LAK ΔSCF on r²SCAN geometries run on low-density amorphous InGaZnO₄ (5.53 g/cm³), Ga atom (neighbours O at 1.83, 1.87, 1.88 and 2.34 Å; H at 1.69 Å; nearest metal Ga at 2.93 Å; 1.69 Å from the defect) at an O vacancy holding one H (charge +1; as H on metal; the missing O was bonded to 1 In, 1 Ga and 2 Zn; nearest metals Ga at 1.9 Å, Zn at 2.0 Å, In at 2.3 Å, Zn at 2.6 Å and Ga at 3.5 Å) (remark: not checked against measurements; a learned potential made the glass; without the cell's charged background, about 0.2 eV higher per unit of positive charge) finished: core-level Ga 2p binding-energy shift (relative to its element's mean in the defect-free film) = 0.42 eV
r²SCAN+rVV10 run on amorphous SiO₂ surface with an OH density of 4.1 nm⁻², reaction O-H* + SiHCl3 → O-SiHCl2* + HCl (first ligand exchange), slab model with a 1.45 nm² lateral cell (remark: one patch of a glass that a learned potential made) finished: Bader charge of the reacting Si atom at the transition state = 2.97 e, Bader charge of the reacting Cl atom at the transition state = -0.76 e